Relaxed structures from a DFT study of Rh (Fm-3m); in shear on (001) along [110]

They can include metastable forms, forms that only their symmetry keeps from distorting, and reference structures, such as a clean host or a free molecule. Many lattices were held, and may come from another functional.

The crystal (Rh), relaxed in r2SCAN with its shear strain held at 1.4% and its other strains free:
{"group": "C2/m", "cell": {"a": 4.625, "b": 2.687, "c": 2.687, "beta": 124.72}, "sites": [["Rh", "2a", 0, 0, 0]]}

The crystal (Rh), relaxed in r2SCAN with its shear strain held at 3.5% and its other strains free:
{"group": "C2/m", "cell": {"a": 4.584, "b": 2.687, "c": 2.686, "beta": 123.84}, "sites": [["Rh", "2a", 0, 0, 0]]}

The crystal (Rh), relaxed in r2SCAN with its shear strain held at 7% and its other strains free:
{"group": "C2/m", "cell": {"a": 4.528, "b": 2.685, "c": 2.683, "beta": 122.26}, "sites": [["Rh", "2a", 0, 0, 0]]}

The crystal (Rh), relaxed in r2SCAN with its shear strain held at 10.5% and its other strains free:
{"group": "C2/m", "cell": {"a": 4.486, "b": 2.681, "c": 2.678, "beta": 120.53}, "sites": [["Rh", "2a", 0, 0, 0]]}

The crystal (Rh), relaxed in r2SCAN with its shear strain held at 14% and its other strains free:
{"group": "C2/m", "cell": {"a": 4.46, "b": 2.675, "c": 2.671, "beta": 118.66}, "sites": [["Rh", "2a", 0, 0, 0]]}

The crystal (Rh), relaxed in r2SCAN with its shear strain held at 17.5% and its other strains free:
{"group": "C2/m", "cell": {"a": 4.449, "b": 2.665, "c": 2.661, "beta": 116.66}, "sites": [["Rh", "2a", 0, 0, 0]]}

The crystal (Rh), relaxed in r2SCAN with its shear strain held at 21% and its other strains free:
{"group": "C2/m", "cell": {"a": 4.457, "b": 2.651, "c": 2.647, "beta": 114.5}, "sites": [["Rh", "2a", 0, 0, 0]]}

The crystal (Rh), relaxed in r2SCAN with its shear strain held at 24.5% and its other strains free:
{"group": "C2/m", "cell": {"a": 4.481, "b": 2.633, "c": 2.629, "beta": 112.27}, "sites": [["Rh", "2a", 0, 0, 0]]}

The crystal (Rh), relaxed in r2SCAN with its shear strain held at 18.55% and its other strains free:
{"group": "C2/m", "cell": {"a": 4.449, "b": 2.662, "c": 2.657, "beta": 116.03}, "sites": [["Rh", "2a", 0, 0, 0]]}

The crystal (Rh), relaxed in PBEsol with its shear strain held at 1.4% and its other strains free:
{"group": "C2/m", "cell": {"a": 4.6, "b": 2.673, "c": 2.673, "beta": 124.72}, "sites": [["Rh", "2a", 0, 0, 0]]}

The crystal (Rh), relaxed in PBEsol with its shear strain held at 3.5% and its other strains free:
{"group": "C2/m", "cell": {"a": 4.56, "b": 2.673, "c": 2.672, "beta": 123.84}, "sites": [["Rh", "2a", 0, 0, 0]]}

The crystal (Rh), relaxed in PBEsol with its shear strain held at 7% and its other strains free:
{"group": "C2/m", "cell": {"a": 4.504, "b": 2.671, "c": 2.668, "beta": 122.25}, "sites": [["Rh", "2a", 0, 0, 0]]}

The crystal (Rh), relaxed in PBEsol with its shear strain held at 10.5% and its other strains free:
{"group": "C2/m", "cell": {"a": 4.462, "b": 2.667, "c": 2.663, "beta": 120.52}, "sites": [["Rh", "2a", 0, 0, 0]]}

The crystal (Rh), relaxed in PBEsol with its shear strain held at 14% and its other strains free:
{"group": "C2/m", "cell": {"a": 4.436, "b": 2.661, "c": 2.656, "beta": 118.65}, "sites": [["Rh", "2a", 0, 0, 0]]}

The crystal (Rh), relaxed in PBEsol with its shear strain held at 17.5% and its other strains free:
{"group": "C2/m", "cell": {"a": 4.424, "b": 2.652, "c": 2.647, "beta": 116.66}, "sites": [["Rh", "2a", 0, 0, 0]]}

The crystal (Rh), relaxed in PBEsol with its shear strain held at 21% and its other strains free:
{"group": "C2/m", "cell": {"a": 4.433, "b": 2.637, "c": 2.631, "beta": 114.49}, "sites": [["Rh", "2a", 0, 0, 0]]}

The crystal (Rh), relaxed in PBEsol with its shear strain held at 24.5% and its other strains free:
{"group": "C2/m", "cell": {"a": 4.457, "b": 2.62, "c": 2.613, "beta": 112.24}, "sites": [["Rh", "2a", 0, 0, 0]]}

The crystal (Rh), relaxed in PBEsol with its shear strain held at 18.69% and its other strains free:
{"group": "C2/m", "cell": {"a": 4.425, "b": 2.647, "c": 2.642, "beta": 115.94}, "sites": [["Rh", "2a", 0, 0, 0]]}

The crystal (Rh), relaxed in RPBE with its shear strain held at 1.4% and its other strains free:
{"group": "C2/m", "cell": {"a": 4.689, "b": 2.725, "c": 2.725, "beta": 124.72}, "sites": [["Rh", "2a", 0, 0, 0]]}

The crystal (Rh), relaxed in RPBE with its shear strain held at 3.5% and its other strains free:
{"group": "C2/m", "cell": {"a": 4.648, "b": 2.724, "c": 2.724, "beta": 123.84}, "sites": [["Rh", "2a", 0, 0, 0]]}

The crystal (Rh), relaxed in RPBE with its shear strain held at 7% and its other strains free:
{"group": "C2/m", "cell": {"a": 4.591, "b": 2.723, "c": 2.72, "beta": 122.26}, "sites": [["Rh", "2a", 0, 0, 0]]}

The crystal (Rh), relaxed in RPBE with its shear strain held at 10.5% and its other strains free:
{"group": "C2/m", "cell": {"a": 4.549, "b": 2.719, "c": 2.715, "beta": 120.53}, "sites": [["Rh", "2a", 0, 0, 0]]}

The crystal (Rh), relaxed in RPBE with its shear strain held at 14% and its other strains free:
{"group": "C2/m", "cell": {"a": 4.523, "b": 2.713, "c": 2.709, "beta": 118.66}, "sites": [["Rh", "2a", 0, 0, 0]]}

The crystal (Rh), relaxed in RPBE with its shear strain held at 17.5% and its other strains free:
{"group": "C2/m", "cell": {"a": 4.512, "b": 2.703, "c": 2.7, "beta": 116.67}, "sites": [["Rh", "2a", 0, 0, 0]]}

The crystal (Rh), relaxed in RPBE with its shear strain held at 21% and its other strains free:
{"group": "C2/m", "cell": {"a": 4.521, "b": 2.688, "c": 2.686, "beta": 114.52}, "sites": [["Rh", "2a", 0, 0, 0]]}

The crystal (Rh), relaxed in RPBE with its shear strain held at 24.5% and its other strains free:
{"group": "C2/m", "cell": {"a": 4.546, "b": 2.671, "c": 2.668, "beta": 112.29}, "sites": [["Rh", "2a", 0, 0, 0]]}

The crystal (Rh), relaxed in RPBE with its shear strain held at 18.62% and its other strains free:
{"group": "C2/m", "cell": {"a": 4.513, "b": 2.699, "c": 2.696, "beta": 116.0}, "sites": [["Rh", "2a", 0, 0, 0]]}
